Simulation summary

Q: What does r2SCAN give for Zr4TiAlSi2N (C2/m)?
A: The bulk modulus is 150 GPa.

Task: estimate the r2SCAN, from the optical spectrum result for monoclinic Sc$_{3}$S$_{4}$ (C2/m).
Answer: plasma energy of the free electrons 3.29 eV

Task: estimate the r2SCAN result for tetragonal Fe$_{3}$Te (P4/nmm).
Answer: density 6.63 g/cm³, energy above competing phases 131 meV/atom, cohesive energy 4.00 eV/atom and states at Fermi level 0.92 per eV per atom

Q: What does r2SCAN+rVV10 give for monoclinic Zr$_{4}$Hf$_{3}$ThTeS$_{23}$ (Pm)?
A: The formation energy is -1.41 eV per atom.